Computed values

Ag1 Pd1 Pt1 Si1 [P4mm] | DFT (PBEsol) | formation energy: -0.43 eV/atom
In1 O3 Sb1 [R3m], external pressure of 6 GPa | r2SCAN meta-GGA | lattice constant a: 5.893 Å | lattice constant c: 7.358 Å | density: 6.407 g/cm³ | mean distance to the nearest neighbour: 2.008 Å | shortest distance from Sb to its first shell of neighbours: 1.995 Å | longest distance from Sb to its first shell of neighbours: 1.995 Å